Calculations on the (110) cubic HfCu surface in Pm-3m (d_slab = 11.3 Å) with DFT (PBEsol) yield a mean density of states in a window of roughly ±0.2 eV centred on EF of 1.325 states/eV per atom.

With DFT (LDA), we obtain for a (100)-oriented slab of NbAl3 (thickness of about 8 Å, with substitution of the outermost Al by Ga) a mean density of states in a window of roughly ±0.2 eV centred on EF of 0.668 states/eV per atom.

Calculations on a (010)-oriented slab of TiAl2 (approximately 12 Å thick) with DFT (r2SCAN) yield a mean density of states in a window of roughly ±0.2 eV centred on EF of 0.427 states/eV per atom.

Calculations on the (001) MnP-type NiSi surface (d_slab = 5.6 Å) with DFT (PBEsol) yield a mean density of states in a window of roughly ±0.2 eV centred on EF of 0.650 states/eV per atom.

With r²SCAN+rVV10, we obtain for the (10-10) hexagonal LaNiZn surface in P-62m (d_slab = 18.5 Å) a mean density of states in a window of roughly ±0.2 eV centred on EF of 0.719 states/eV per atom.

With DFT (LDA), we obtain for a two-dimensional crystal of trigonal YMoSe3 in P3m1 (1-layer) a mean density of states in a window of roughly ±0.2 eV centred on EF of 0.593 states/eV per atom, an electron spin polarization in an energy window around EF of 2.64 % and a maximum local spin moment of 0.877 Bohr magnetons.

Calculations on the (10-10) rhombohedral YTaC2 surface in R-3m (d_slab = 3.8 Å) with DFT (r2SCAN) yield a mean density of states in a window of roughly ±0.2 eV centred on EF of 0.669 states/eV per atom.

With DFT (r2SCAN), we obtain for monoclinic NbMo in P2/m a mean density of states in a window of roughly ±0.2 eV centred on EF of 0.585 states/eV per atom.

Calculations on the (001) orthorhombic Ag2CuAl2 surface in Immm (d_slab = 6.8 Å) with revPBE+D3(BJ) (remark: doubtful) yield a mean density of states in a window of roughly ±0.2 eV centred on EF of 0.554 states/eV per atom.

Calculations on trigonal SnGe5 in P3m1 with DFT (PBEsol) yield a mean density of states in a window of roughly ±0.2 eV centred on EF of 0.070 states/eV per atom.

Calculations on the (001) monoclinic Ni3Ga2Sb2 surface in C2/m (d_slab = 15.4 Å) with DFT (PBE) yield a mean density of states in a window of roughly ±0.2 eV centred on EF of 0.419 states/eV per atom.

With DFT (PBEsol), we obtain for the (100) tetragonal ZrCuSiP surface in P4/nmm (d_slab = 5.3 Å) a mean density of states in a window of roughly ±0.2 eV centred on EF of 0.689 states/eV per atom.